Q: What does PBEsol ΔSCF on r2SCAN geometries give for a defect pair of a P-on-S substitution and an O-on-S substitution in 2H-MoS2 in P6_3/mmc (2H polytype, at the measured lattice, charge -1, atom: Mo with 1 O at 2.06 Å, 4 S at 2.39 to 2.42 Å and 1 P at 2.44 Å, 2.1 Å from the defect) (remark: such values missed their lab check, which had only other elements)?
A: The Mo 3d core-level binding energy shift from the defect-free crystal is -0.46 eV.